Calculated properties

formula	case	method	remark	result
amorphous phase of In-Ga-Zn-O with 1:3:6 cation stoichiometry	Zn atom (neighbours O at 1.93, 2.01 and 2.04 Å; H at 1.64 Å; nearest metal Zn at 2.92 Å; 1.64 Å from the defect) at an O vacancy holding two H (charge +2; as one H on metal and a hydroxyl; the missing O was bonded to 4 Zn; nearest metals Zn at 1.8 Å, Zn at 2.1 Å, Zn at 2.7 Å, Zn at 2.9 Å and Ga at 3.5 Å)	LAK on r²SCAN geometries	such values missed their lab check; a learned potential made the glass	⁶⁷Zn quadrupole coupling constant (C_Q) -16.0 MHz; EFG asymmetry parameter η 0.40
amorphous InGaZnO4 of low density (5.53 g/cm³)	Zn atom (bonded to 4 O; 3.36 Å from the defect) at an O vacancy holding one H (charge -1; as H on metal; the missing O was bonded to 1 Ga and 2 Zn; nearest metals Zn at 1.2 Å, Zn at 1.8 Å, Ga at 1.9 Å, Zn at 3.3 Å and Ga at 3.8 Å)	LAK on r²SCAN geometries	such values missed their lab check; a learned potential made the glass; it may ionize in a larger cell; metals trap two of the electrons, and in HSE06 such forms are almost never as stable as charge +1; the sign means little, as η is near 1	⁶⁷Zn quadrupole coupling constant (C_Q) -16.9 MHz
amorphous indium-zinc oxide (1:1 In:Zn)	Zn atom (bonded to 4 O at 1.89 to 2.00 Å), no defects, quench #7	r²SCAN with semicore states	such values missed their lab check; a learned potential made the glass	⁶⁷Zn quadrupole coupling constant (C_Q) -21.9 MHz
amorphous Ga-Zn oxide (Ga:Zn = 1:5)	Zn atom (bonded to 4 O; 2.44 Å from the defect) (the higher in coupling of 2 such) at interstitial H (charge +1; as a hydroxyl; nearest metals Zn at 2.4 Å, Zn at 2.4 Å, Zn at 2.5 Å, Zn at 2.6 Å and Zn at 2.8 Å)	LAK on r²SCAN geometries	such values missed their lab check; a learned potential made the glass; includes a lasting rearrangement of the glass	⁶⁷Zn quadrupole coupling constant (C_Q) 22.4 MHz